Computed values

compound; system; functional; remark; most positive signed A_iso of ⁶⁹Ga among 21 sites where that is Ga [MHz]; 1σ dispersion of A_iso(⁶⁹Ga) among 21 sites where that is Ga [MHz]
amorphous In-Ga mixed oxide with a molar In-to-Ga ratio of 1:2; metal with the most spin at an O vacancy (charge +1); DFT-r2SCAN; "not checked against measurements; a learned potential made the glass; this method's Ga and In couplings were 30 to 70% too small in two measured radicals; the isotropic part lacks core polarization; such forms are almost never the stable ones; some sites may ionize in a larger cell"; 3832; 781